First-principles data

At the r2SCAN on HSE06 geometries level, the Al-Au pair (Al_Si–Au_Si) in diamond cubic Si (Fd-3m) (charge +1, spin 1/2, about Cs symmetry, nucleus: Si with 4 Si at 2.35 to 2.36 Å, 3.74 Å from the atom with the most spin, mean of 2 alike) shows a net unpaired spin inside the atomic Voronoi polyhedron of 0.029 electrons.